First-principles data

Crystal & Case & Theory & Remark & Result \\
\hline
aqueous cleavage of the Ge-O bond of GeH2(GeH3)-OH (a cluster model of germanium) by F⁻ & 3 further explicit waters, etchant at 1 mol/L, associative path & ωB97M-V/SMD//B3LYP-D4 & this method missed its lab check; no saddle was found, so a constrained structure stands in for it & electronic energy of the first transition state (Ge-F bond formation) relative to the separated reactants 2.1 kJ mol⁻¹; TS2 electronic energy (Ge-O bond breaks, vs. free reactants) 30.6 kJ mol⁻¹ \\
neutral Si–N hydrolysis of SiF$_{3}$-N(SiH$_{3}$)$_{2}$ (Si3N4 cluster model) in water & 3 further explicit waters, in pure water, associative path & ωB97M-V/SMD//B3LYP-D4 & this method missed its lab check; no saddle was found, so a constrained structure stands in for it & ΔE$_{el}$(separated reactants → TS1, Si–O formation + H transfer) -10.2 kJ mol⁻¹ \\
oxidative attack of CH3C(O)OOH on the Ge–H bond of the SiGe model cluster Ge(SiH$_{3}$)$_{2}$F-H in aqueous solution & 3 further explicit waters, etchant at 1 mol/L, multistep oxidation & ωB97M-V/SMD//B3LYP-D4 & this method missed its lab check; no saddle was found, so a constrained structure stands in for it & electronic energy of the first transition state (Ge-O bond formation) relative to the separated reactants -27.1 kJ mol⁻¹ \\
wet-etch step in which aqueous HF$_{2}$⁻ cleaves the Ge-H bond of the Ge cluster model Ge(GeH$_{3}$)$_{2}$F-H & 3 further explicit waters, etchant at 1 mol/L, associative path & ωB97M-V/SMD//B3LYP-D4 & this method missed its lab check; no saddle was found, so a constrained structure stands in for it & electronic energy of the first transition state (Ge-F bond formation) relative to the separated reactants -22.2 kJ mol⁻¹ \\